## AlH3(N(CH3)3) adsorbed on Al-terminated Al3Ta(110)
optB88-vdW//rev-vdW-DF2 results
remark: the same calculation in rev-vdW-DF2 missed its lab check
E_ad (negative = bound): -1.53 eV
formation energy w.r.t. Al(s) + CH₄(g) + NH₃(g) + H₂(g): 0.86 eV

## Cl atom adsorbed on the clean Cu(110) surface, areal density of adsorbates: 0.93 nm⁻²
rev-vdW-DF2 results
remark: the same calculation in r2SCAN+rVV10 missed its lab check
energy of adsorption, negative when adsorption is favorable: -3.66 eV
adsorption energy referenced to half a gas-phase Cl₂ molecule: -2.24 eV

## WCl₆ adsorbate on the silicon-terminated (112) face of tetragonal-phase WSi₂
optB88-vdW//rev-vdW-DF2 results
remark: the same calculation in rev-vdW-DF2 missed its lab check; some starts fell apart, so it may be short-lived
E_ad (negative = bound): -2.41 eV
E_form (ref. W(s), HCl(g), H₂(g)): -4.10 eV

## AlMe3 adsorbed on 4H-SiC(0001), with one H on each top Si atom, 1.02 intact molecules per nm²
RPA@PBEsol//r2SCAN+rVV10 results
remark: not checked against measurements; counts from the monomer, though the vapour can be largely dimers
energy of adsorption, negative when adsorption is favorable: -0.25 eV

## atomic I adsorbed on Mo/N-terminated β-Mo2N(001)
RPBE//rev-vdW-DF2 results
remark: the same calculation in rev-vdW-DF2 missed its lab check
E_ad (negative = bound): -3.06 eV
formation energy relative to HI(g) and H₂(g): -2.02 eV

## (CH3)3CNH2 adsorbed on Ru(0001) precovered with 1.9 (EtCp) per nm², 1.59 nm² cell
RPBE//rev-vdW-DF2 results
remark: the same calculation in rev-vdW-DF2 missed its lab check on clean surfaces
E_ad (negative = bound): 0.13 eV

## CoCp(CO)2 adsorbed on hydroxylated α-Al2O3(0001), with 15.3 bridging OH per nm², coverage 0.73 per nm², intact
HSE06-D3//r2SCAN+rVV10 results
remark: not checked against measurements
energy of adsorption, negative when adsorption is favorable: -0.87 eV

## pyrrole adsorbed on bare Rh(111), 1.01 intact molecules per nm²
rev-vdW-DF2 results
remark: the same calculation in r2SCAN+rVV10 missed its lab check
energy of adsorption, negative when adsorption is favorable: -2.05 eV

## H₂O₂ on Si(100)-(2×1) bearing an OH–H pair on every dimer in the same-side (non-alternating) arrangement along the row, 0.85 intact molecules per nm²
RPBE-D3//r2SCAN+rVV10 results
remark: not checked against measurements; at best metastable, as a reacted form is lower in r2SCAN+rVV10
energy of adsorption, negative when adsorption is favorable: -0.58 eV

## Me2S adsorbed on α-cristobalite SiO2(101) with 4.9 single silanols per nm², 0.61 intact molecules per nm²
rev-vdW-DF2//r2SCAN+rVV10 results
remark: the same calculation in r2SCAN+rVV10 missed its lab check
energy of adsorption, negative when adsorption is favorable: -0.59 eV

## pyridine adsorbed on bare amorphous InGaZnO4, coverage 0.86 per nm², intact
ωB97M-V//r2SCAN+rVV10 results
remark: not checked against measurements; one small patch, and a learned potential made the glass
energy of adsorption, negative when adsorption is favorable: -1.92 eV

## Ni(111) with adsorbed BH₂OC(CH₃)(CHC(CH₃)(O))
optB88-vdW//rev-vdW-DF2 results
remark: the same calculation in rev-vdW-DF2 missed its lab check
E_ad (negative = bound): -1.31 eV
formation energy (gas-phase reference states: BH₃, H₂O, CH₄, H₂): 2.17 eV